| Crystal | Theory | Activation energy E_a (reference: reactants adsorbed separately) [eV] |
|---|---|---|
| reaction CHCHCHCHCCH2C* + O* → CHCCHCHCCH2C* + OH* on the Ir(100) surface | RPBE//rev-vdW-DF2 | 1.37 |